Calculated properties

Task: estimate the PBEsol with a finer k-mesh on r²SCAN+rVV10 geometries result for a wurtzite Al0.67Sc0.33N(0001) capacitor with short-circuited Pd(111) electrodes (thickness 8 cation planes, cation-ordered alloy (zigzag chains of the less abundant cation), fcc-Pd strained in plane to the ferroelectric, atomically sharp interfaces, monodomain) (remark: the same calculation in HSE06 missed its lab check).
Answer: electron barrier (interface that the polarization points away from) 1.71 eV, electron barrier (interface that the polarization points toward) 1.46 eV, hole barrier (interface that the polarization points away from) 1.03 eV and hole barrier (interface that the polarization points toward) 1.28 eV

Task: estimate the harmonic transition-state theory on optB88-vdW//rev-vdW-DF2 result for CHNH* → CH* + NH* on Si-terminated tetragonal WSi2(112) (remark: the same calculation in rev-vdW-DF2 missed its lab check on barriers; the surface itself rearranges).
Answer: log10 of the forward rate constant in s⁻¹ (200 °C) 4.4, log10 of the forward rate constant in s⁻¹ (300 °C) 5.8, log10 of the forward rate constant in s⁻¹ (400 °C) 6.9 and log10 of the backward rate constant in s⁻¹ (300 °C, per site at unit coverages) -4.7

Task: estimate the LAK + Landauer transport result for interstitial B at the Σ5 (310)[001] symmetric tilt grain boundary in L12 Al3Sc (1.89 solute atoms per nm²) (remark: the same calculation in r2SCAN missed its lab check on pure metals' clean boundaries; may not be converged).
Answer: specific resistance added to the clean boundary's 0.27 fΩ m², specific resistance 2.08 fΩ m², mean electron reflection probability 54.5 % and Landauer conductance per area 0.2623 ×10¹⁵ S/m²

Q: What does r²SCAN+rVV10 give for the reaction Si-O + H2O → Si-OH + H-O of one molecule with one Si-O bond in vitreous Al2SiO5 (breaking one 1.61 Å bond picked to give a low-energy product, where the target Si has 4 bonds to O and the outgoing O has 1 to Si and 1 to Al, meeting at 113°) (remark: this method missed its lab check on reaction energies; a learned potential made the glass; other bonds change too; the search is unsure in glasses with a metal)?
A: The reaction energy (from the free gas and the empty glass, negative if favourable) is -1.08 eV.

Q: What does r²SCAN+rVV10 give for wurtzite Al0.75Sc0.25N with oxygen substituted on 6.25% of anion sites and a compensating cation-vacancy concentration of 2.08% of cation sites ((0001) layer biaxially strained by +2%, one Al35Sc12N45O3 quasirandom cell, no configurational averaging) (remark: this method missed its lab check)?
A: The optical permittivity perpendicular to c is 4.70 and the optical permittivity along c is 4.87.

Q: What does r2SCAN give for Co on Ir's site next to a vacancy of Ir in fcc Ir (space group Fm-3m) (in the lowest form on its migration path) (remark: the same calculation in PBEsol missed its lab check)?
A: The lowest principal value of the elastic dipole (positive if it expands the crystal) is -17.9 eV, the middle principal value of the elastic dipole (positive if it expands the crystal) is -17.5 eV and the highest principal value of the elastic dipole (positive if it expands the crystal) is -16.9 eV.

Q: What does r²SCAN-D4//ωB97X-D3(BJ) give for the gas-phase dissociative electron attachment e⁻ + Li(O2CH) → Li + O2CH⁻ (remark: not checked against measurements)?
A: The thermochemical threshold energy at 0 K is 1.76 eV.

Task: estimate the harmonic transition-state theory on rev-vdW-DF2 result for *SiFI → *SiI + *F on t-MoSi2(112) (tetragonal phase, Si-terminated) (remark: this method missed its lab check on barriers; the surface itself rearranges; no saddle was found on the path).
Answer: log10 of the forward rate constant in s⁻¹ (200 °C) 5.8, log10 of the forward rate constant in s⁻¹ (300 °C) 7.2, log10 of the forward rate constant in s⁻¹ (400 °C) 8.2 and log10 of the backward rate constant in s⁻¹ (300 °C, per site at unit coverages) 4.3

Task: estimate the PBEsol on r²SCAN geometries result for one impact of a neutral 50 eV Ar atom on initially bare Cu(111), after adding 9.1 Cl per nm² (incident along the normal, aimed at a point 0.1 Å from the middle of the widest gap between the top atoms, on a line that passes 0.09 Å from Cu 0.5 Å below the top and 1.39 Å from Cu 2.5 Å below the top, slab at 0 K, at the moment of the greatest force on the projectile) (remark: not checked against measurements; the pseudopotentials make the closest collision's repulsion too high; one trajectory, not a mean).
Answer: potential energy (relative to the slab at rest and the projectile far away) 31.44 eV

Q: What does LAK on r²SCAN geometries give for 3C-SiC (F-43m) with Te on 0.926% of the C sites (4.5×10²⁰ cm⁻³) (periodic array of neutral dopants, at the undoped r2SCAN lattice, no spin-orbit coupling) (remark: not checked against measurements)?
A: The dopant scattering potential for electrons (rms matrix element times cell volume, between states 1.44 Å⁻¹ apart and 0.00 eV from the band edge) is 300 eV Å³.

Task: estimate the r2SCAN result for an interstitial O2 molecule in amorphous InGaZnO4 (cooled at 270 K/ps) (at a site beside a void where it rests at charge 0 as a triplet O2 molecule, with O bonded to no metal, and O bonded to no metal, Fermi level at the conduction band minimum, against O2 gas) (remark: a learned potential made the glass; not checked against measurements, and a related check on crystals missed; without dispersion; one site in one model).
Answer: formation energy (charge 0) 0.12 eV

Task: estimate the r2SCAN result for a C-on-Si substitution (C_{Si}) in zinc-blende SiGe (ordered alloy, charge state 0) (remark: such values missed their lab check; metastable, as the same atoms form a lower defect; one k-point can split like atoms by about 0.3 eV).
Answer: initial-state Ge 2p binding-energy shift from the perfect crystal (mean over 4 atoms 2.1 Å from the defect's centre) 0.47 eV, initial-state Si 2p binding-energy shift from the perfect crystal (mean over 11 atoms 3.8 Å from the defect's centre) 0.01 eV and initial-state Ge 2p binding-energy shift from the perfect crystal (mean over 4 atoms 4.6 Å from the defect's centre) -0.06 eV

Task: estimate the rev-vdW-DF2 result for the band of the Si-O stretch of OH bonded to Si (mixed with the bend of OH bonded to Si; motion of the slab's own bonds; 5 modes per cell) at the reacting site before the step O-H* + HfBr4 → O-HfBr3* + HBr on α-cristobalite SiO2(101) with 4.9 single silanols per nm² (1.6 nm² cell) (remark: not checked against measurements).
Answer: infrared intensity (per cell, field normal to the surface) 260 km/mol

Task: estimate the r²SCAN+rVV10//rev-vdW-DF2 result for the reaction CO2* → CO* + O* on Ni/Si-terminated NiSi(111) (remark: the same calculation in rev-vdW-DF2 missed its lab check).
Answer: activation barrier from the adsorbed reactant 0.59 eV and energy of the transition state relative to the gas-phase reactant -0.48 eV

Task: estimate the r²SCAN ΔSCF result for an In atom (neighbours O at 2.03, 2.12, 2.26 and 2.27 Å; H at 1.74 Å; nearest metal In at 3.15 Å; 1.74 Å from the defect) at an O vacancy holding two H (charge 0; as two H on metals; the missing O was bonded to 4 In; nearest metals In at 2.1 Å, In at 2.4 Å, In at 2.7 Å, In at 2.8 Å and In at 3.5 Å) in amorphous In2O3 (remark: not checked against measurements; a learned potential made the glass; includes a lasting rearrangement of the glass).
Answer: core-level In 3d binding-energy shift (relative to its element's mean in the defect-free film) 0.35 eV

Task: estimate the transition-state theory on rev-vdW-DF2//r²SCAN+rVV10 result for tetrakis(dimethylamido)hafnium adsorbed on a full inhibitor layer of bis(dimethylamino)dimethylsilane (bound by SiMe2(NMe2)2 + H* → SiC4H12N* + C2H7N; 1.7 per nm²) on a-HfO2 slab with 6.7 surface OH per nm² (at a gas pressure of 10 Pa, in a 1.19 nm² simulation cell) (remark: not checked against measurements; one patch of a glass that a learned potential made; with estimated vibrations).
Answer: log10 of the equilibrium fractional coverage by the intact molecule, ignoring reactions (250 °C) -8.9

Q: What does r²SCAN + Landauer transport give for Ti substituting for Si at the asymmetric 82° grain boundary (-1 3 -2)/(-1 0 1) in C54 TiSi2 (lowest arrangement found, 9.93 antisite atoms per nm², with a the shortest axis and c the longest) (remark: this method missed its lab check on pure metals' clean boundaries; includes any change in the boundary's own structure; a lower structure may exist; may depend on the cell's size)?
A: The specific resistance added to the clean boundary's is 1.35 fΩ m².

Task: estimate the HSE06 on r²SCAN geometries result for the (0001) intrinsic stacking fault with ...ABABCACA... stacking in gallium nitride (GaN) (space group #186) (stretched by 3% perpendicular to the plane, with the work term for that constant stress included, periodic images 48 Å apart) (remark: not checked against measurements).
Answer: calculated band gap narrowing 0.047 eV, valence band edge relative to the perfect crystal's 0.022 eV, conduction band edge relative to the perfect crystal's -0.025 eV and calculated band gap without the fault 2.864 eV

Q: What does PBEsol + Boltzmann transport with a constant mean free path give for Heusler ScPd2In (space group #225) (r2SCAN lattice parameters and atomic positions) (remark: the same calculation in r2SCAN missed its lab check; the lattice has imaginary phonons at 295 K in one or more functionals)?
A: The apparent carrier density from the size of the mean Hall coefficient at 295 K is 6.15 ×10²² cm⁻³ and the Hall mobility at 295 K per nm of mean free path is 1.02 cm²/(V s).

Q: What does detailed balance with unit sticking on r²SCAN+rVV10//rev-vdW-DF2 give for MoOBr_ads on molybdenum (110) (remark: the same calculation in rev-vdW-DF2 missed its lab check on binding energies)?
A: The log10 of the desorption rate constant in s⁻¹ (200 °C) is -45.5, the log10 of the desorption rate constant in s⁻¹ (300 °C) is -34.3 and the log10 of the desorption rate constant in s⁻¹ (400 °C) is -26.5.

Q: What does RPBE//r²SCAN+rVV10 give for the reaction EtI → C2H5* + I* (EtI = iodoethane) on pristine W(110) (surface cell area 1.13 nm²) (remark: r2SCAN+rVV10 missed its lab check on barriers)?
A: The activation barrier (from the adsorbed state) is 0.17 eV and the transition-state energy (relative to the separated reactants) is -0.31 eV.

Q: What does r²SCAN on HSE06 geometries give for Ti on Si's site next to a vacancy of N in β-Si3N4 (space group P63/m) (charge -2, spin 1/2, on the N site with 3 Si at a mean 1.74 Å, about Cs symmetry, nucleus: Ti with 3 N at 2.00 to 2.02 Å, part of the defect and with the most spin)?
A: The net spin on the atom (in its Voronoi cell) is 0.781 electrons.

Task: estimate the r²SCAN-D4/SMD//B3LYP-D4 result for the Si(NH2)2(OH)-OSiH3 + HF2⁻ reaction in water (Si–O cleavage, silicon oxynitride cluster model) (3 additional explicit H₂O, etchant at 1 mol L⁻¹, associative reaction path) (remark: this method missed its lab check; the change with temperature is unreliable; probably overstates the barrier, as another protonated group would leave first).
Answer: log10 of the Eyring rate per bond in s⁻¹ (80 °C, 1 mol/L of etchant) 2.0

Task: estimate the PBE0-D3(BJ) on r²SCAN+rVV10 geometries result for one H2O molecule in BPSG oxide with atomic ratios B/Si = 3/14 and P/Si = 2/14 (simulation cell Si28B6P4O75) (at the minimum-energy site of one simulation cell, centre 1.93 Å from the closest atom of the guest-free glass, closest contact H···O = 1.44 Å) (remark: not checked against measurements; the glass is a bond-switching model).
Answer: solution energy (from the free gas, negative if bound) -0.70 eV

Q: What does HSE06 on r²SCAN geometries give for an O atom (bonded to 4 In at 2.13 to 2.29 Å) (the lower in coupling of 2 such) in non-crystalline In–Ga–Zn oxide with [In]:[Ga]:[Zn] = 4:1:1 (defect-free, melt-quenched sample 4) (remark: such values missed their lab check; a learned potential made the glass)?
A: The quadrupole coupling C_Q of ¹⁷O is -2.27 MHz.

Q: What does PBE0-D3(BJ) on r²SCAN+rVV10 geometries give for the reaction Zr-O + NH3 → Zr-NH2 + H-O of one molecule with one Zr-O bond in vitreous ZrO2 (single reaction site picked for a low TS: breaking bond 2.02 Å, first shell of attacked Zr 6 O, first shell of leaving O 3 Zr, angles to the bond at leaving atom 130° and 132°) (remark: barely checked against measurements; a learned potential made the glass; other bonds change too; probably about 0.2 eV too low, to judge by coupled cluster on molecules; the search is unsure in glasses with a metal; includes the molecule's move from another atom, where it may react more easily; the attacked bond doesn't fully break)?
A: The activation barrier (from the molecule's lowest state beside the bond) is 0.84 eV.

Q: What does RPBE + Boltzmann transport with electron-phonon scattering give for WPt2 (space group Immm) (axes a < b < c) (remark: the same calculation in r2SCAN missed its lab check on Hall coefficients for a constant mean free path; so anisotropic that a polycrystal's value can lie far from the mean)?
A: The ordinary weak-field Hall coefficient at 295 K (negative if electron-like) (field along a) is 4.39 ×10⁻¹⁰ m³/C, the ordinary weak-field Hall coefficient at 295 K (negative if electron-like) (field along b) is 2.22 ×10⁻¹⁰ m³/C, the ordinary weak-field Hall coefficient at 295 K (negative if electron-like) (field along c) is 3.63 ×10⁻¹⁰ m³/C, the ordinary weak-field Hall coefficient at 295 K (negative if electron-like) (averaged over directions) is 3.41 ×10⁻¹⁰ m³/C and the phonon-limited Hall mobility at 295 K (from the means over directions) is 20 cm²/(V s).

Q: What does harmonic transition-state theory on RPBE//rev-vdW-DF2 give for the reaction Ru(EtCp)(dmpd)* + O* → Ru(cyclo[C(CHCH3)CHCHCHCH])(dmpd)* + OH* on Ru(10-11) (dmpd: 2,4-dimethylpentadienyl)?
A: The log10 of the forward rate constant in s⁻¹ (200 °C, per site at unit coverages) is 0.8, the log10 of the forward rate constant in s⁻¹ (300 °C, per site at unit coverages) is 3.0 and the log10 of the forward rate constant in s⁻¹ (400 °C, per site at unit coverages) is 4.6.

Task: estimate the RPBE on rescaled rev-vdW-DF2 geometries result for subsurface interstitial H under the Al/Ir-terminated IrAl(110) surface (2.0 H atoms/nm², most stable site up to 2.15 Å deep) (remark: the same calculation in rev-vdW-DF2 missed its lab check on pure metals).
Answer: absorption energy (H taken from gaseous ½ H2, negative if exothermic) 0.91 eV and energy relative to H on the surface 1.41 eV

Q: What does LAK + Boltzmann transport with a constant relaxation time give for intermetallic HfNiGa (space group #189) (r2SCAN lattice parameters and atomic positions) (remark: the same calculation in r2SCAN missed its lab check on Hall coefficients for a constant mean free path; may not be converged; so anisotropic that a polycrystal's value can lie far from the mean; numerically unsure, as it hardly conducts in one direction)?
A: The ordinary weak-field Hall coefficient at 295 K (negative if electron-like) (field along a) is 1.76 ×10⁻¹⁰ m³/C, the ordinary weak-field Hall coefficient at 295 K (negative if electron-like) (field along c) is 3.57 ×10⁻¹⁰ m³/C and the ordinary weak-field Hall coefficient at 295 K (negative if electron-like) (averaged over directions) is 2.36 ×10⁻¹⁰ m³/C.

Task: estimate the HSE06 result for Cu3Au-type TiIr3 (remark: not checked against measurements).
Answer: product ρλ of resistivity and mean free path (constant mean free path) 9.44 ×10⁻¹⁶ Ω m²

Q: What does r²SCAN+rVV10 give for rearranged fluorinated wurtzite ZnO(10-10) with surface F, after HF adsorption to a coverage of 4.5 nm⁻² (1.34 nm² supercell) (remark: a rebuilt layer, which a real surface needn't reach)?
A: The mean Bader charge before the modification (surface Zn bonded to 1 F of the added atoms) is 1.37 e, the mean Bader charge after the modification (surface Zn bonded to 1 F of the added atoms) is 1.43 e, the mean length of the intact back bonds to F, O before the modification (surface Zn bonded to 1 F of the added atoms) is 1.995 Å and the mean length of the intact back bonds to F, O after the modification (surface Zn bonded to 1 F of the added atoms) is 2.052 Å.